Computed values

formula & symmetry & system & functional & remark & result \\
\hline
cadmium selenide & #186 & γ-line for a rigid shift of 1/3[$\bar{1}$2$\bar{1}$0] on the (10$\bar{1}$0) plane, glide between the more closely spaced pair of atomic layers, 1.25 Å apart & PBEsol on r2SCAN geometries & not checked against measurements & unstable stacking fault energy γ$_{usf}$ with in-plane relaxation also allowed 848 mJ/m² \\
clean (110) facet of Mo & - & reaction C5H13O2Si* + H2O → C5H14O3Si + H* at a full inhibitor layer of trimethoxy(propyl)silane (bound by Si(nPr)(OMe)3 → SiC5H13O2* + CH2O* + ½ H2; 2.0 per nm²), 1.54 nm² surface unit cell & rev-vdW-DF2//r2SCAN+rVV10 & r2SCAN+rVV10 missed its lab check on layers' densities and losses & reaction energy with the products still adsorbed, referenced to the separated reactants -0.02 eV; net reaction energy with reactants and products at infinite separation 0.48 eV; overall energy change from isolated reactants to isolated products (with annealing of the surface) 0.08 eV; E$_{des}$ of the gaseous product 0.50 eV \\
OH-covered Cu$_2$O(100) (5.6 bridging OH per nm²), a model for native Cu oxide & - & dicarbonyl(cyclopentadienyl)(ethyl)ruthenium adsorbed, 1.43 nm² surface unit cell & r2SCAN+rVV10 & - & shortest O–H distance between the molecule and the surface (O in the molecule, H in the surface) 2.02 Å; net Bader charge on the adsorbed molecule 0.00 e \\
amorphous oxide with a metal composition of In:Ga:Zn = 2:1:1 & - & O atom (neighbours Ga at 1.92 Å (which has 5 O), In at 2.02 Å (5 O), In at 2.03 Å (6 O); 3.75 Å from the defect) at an O vacancy (charge 0; the missing O was bonded to 2 In, 1 Ga and 1 Zn; nearest metals Zn at 1.4 Å, In at 2.3 Å, In at 2.4 Å, Ga at 2.4 Å and Zn at 3.5 Å) & HSE06 on r2SCAN geometries & such values missed their lab check; a learned potential made the glass; it may ionize in a larger cell & ¹⁷O C_Q 4.97 MHz; EFG asymmetry parameter η 0.53 \\
cyclo-CH$_2$CH$_2$CH$_2$CH$_2$CH$_2$ adsorption structure on Ru(10$\bar{1}$5) & - & - & rev-vdW-DF2 & this method missed its lab check & adsorption energy ΔE$_{ads}$ (exothermic negative) -0.79 eV; ΔE$_f$ [CH$_4$(g)/H$_2$(g) reference] 2.67 eV \\
low-density non-crystalline InGaZnO$_4$ (mass density 4.75 g/cm³) & - & Zn atom (bonded to 4 O; 3.02 Å from the defect) at interstitial H (charge -1; as a hydroxyl; nearest metals Ga at 2.3 Å, Zn at 2.5 Å, Ga at 2.7 Å, Ga at 2.8 Å and Zn at 3.0 Å) & r²SCAN & such values missed their lab check; a learned potential made the glass; it may ionize in a larger cell; metals trap two of the electrons, and in HSE06 such forms are almost never as stable as charge +1; includes a lasting rearrangement of the glass & ⁶⁷Zn quadrupole coupling constant (C_Q) -28.1 MHz; EFG asymmetry parameter η 0.35 \\
Si substituting for Mo at the coincidence interface of tetragonal MoSi2(110) with Ti(0001) & - & one antisite atom per 0.71 nm², matched at 4:9 surface cells, rotated by 0.1°, Ti strained by 2.8% and 2.5% & GGA-PBEsol & the same calculation in r2SCAN missed its lab check; an idealized interface, with no sites tried inside the Ti; a lower, rearranged form isn't counted; the conductor would break within itself first & Rice–Wang ΔW per antisite atom segregated to the MoSi$_2$ fracture surface (negative if embrittling) 0.13 eV \\
OH-terminated amorphous HfO$_2$ (6.7 OH nm⁻²) & - & surface Hf atom (bonded to 6 O, and to N of the adsorbate; 3.1 Å below the adsorbate-free surface's top heavy atom) beside intact adsorbed benzotriazole, coverage = 0.84/nm2 & r2SCAN on r2SCAN+rVV10 geometries & one small patch, and a learned potential made the glass & initial-state Bader charge of Hf (no core hole) 2.65 e; Bader charge on core-ionised Hf, counting the hole's positive charge 2.80 e \\
interstitial H in amorphous In-Ga oxide (In:Ga = 3:1) & - & 180-atom sample no. 7 & DD-PBE0 + transition-state theory with r2SCAN prefactors & a learned potential made the glass; the activation energy is too high, to judge by measurements & E$_a$ from an Arrhenius fit of the defect diffusivity over 100–400 °C, charge state +1 1.20 eV; log₁₀(D₀ / cm² s⁻¹) for charge state +1, 100–400 °C -0.9 \\
Br-terminated Ge(111) (one Br per surface Ge atom) & - & etch step (*Ge)3GeBr + HBr(g) → (*Ge)2GeBr2 + *GeH (HBr breaking the Ge-Ge back bond), 1.25 nm² supercell & HSE06-D3(BJ)//r2SCAN+rVV10 & r2SCAN+rVV10 missed its lab check on barriers & forward barrier from the adsorbed state 3.37 eV; transition-state energy relative to the separated reactants 3.14 eV; E$_a$ (reverse) 1.31 eV; overall energy barrier (largest rise from any state to a later one) 3.37 eV \\
gaseous FeH(CO)2 & - & name: dicarbonylhydridoiron & ωB97M-V//ωB97X-D3(BJ) & a ground state's spin is unsure; spin-contaminated & change in anion energy upon geometry optimization from the neutral structure -0.44 eV \\
3C-SiC crystal (F-43m) with 3.0×10²¹ antimony atoms per cubic centimeter incorporated on 6.25% of its carbon sites & - & periodic neutral impurities, r2SCAN lattice of the undoped host, spin-orbit coupling neglected & r²SCAN & not checked against measurements & impurity scattering potential for electrons (rms matrix element times cell volume) at q = 1.44 Å⁻¹ and 0.00 eV from the conduction band edge 130 eV Å³ \\